First-principles data

Compound, Space group, Method, Shear modulus [GPa], Tensile modulus [GPa], Poisson's ratio ν, Density [g/cm^3], Bulk modulus of elasticity [GPa], Universal anisotropy, experimental value
orthorhombic HgSrGeSe4, Ama2, r2SCAN+rVV10, 18.7, 47.9, 0.28, 5.78, 35.4, 0.46, "density = 5.814 g/cm³ (orthorhombic, 153 K, calculated from the unit cell)"
tetragonal ZnTa4Si, I422, DFT-r2SCAN, 139, 343, 0.23, 13.9, 215, 0.18, -
rhombohedral RhMn3Se6, R3, DFT-r2SCAN, 28.6, 76.2, 0.33, 5.99, 76.2, 0.14, -
orthorhombic SnAuY2, Amm2, DFT-r2SCAN, 42.3, 108, 0.27, 7.87, 77.6, 0.62, -
monoclinic Co2P3O10, C2/c, r2SCAN+U, 24.7, 64.0, 0.30, 2.71, 50.0, 1.1, -
tetragonal GaZn4Au3La2, P-4m2, DFT-r2SCAN, 17.8, 50.1, 0.41, 9.75, 90.7, 1.4, -
monoclinic TiAg2SrF8, P2/m, DFT-r2SCAN, 16.9, 44.7, 0.33, 4.68, 37.0, 1.2, -
BaY2Si2S8, Cc, DFT-r2SCAN, 14.6, 39.4, 0.35, 3.36, 43.6, 1.1, -
orthorhombic C5H6AgN3O2, Fdd2, r2SCAN+rVV10, 12.0, 30.7, 0.28, 2.22, 16.4, 3.3, -
tetragonal AgLa5, P4/mmm, DFT-r2SCAN, 16.6, 42.1, 0.27, 6.36, 30.2, 1.4, -
tetragonal ordered AuIn0.5Ga0.5Te2, I-4, r2SCAN+rVV10, 17.7, 47.8, 0.35, 7.26, 54.2, 0.87, -
tetragonal ordered IrGa0.5Al0.5, P4/mmm, DFT-r2SCAN, 89.3, 239, 0.34, 14.7, 250, 0.34, -